Simulation summary

crystal, space group, system, functional, surface energy of the most stable (001) termination in the Bi-rich limit [J m-2]
BiGa2Sb, I-42d, "face: (0 0 1), rich: Bi", r2SCAN+rVV10, 0.67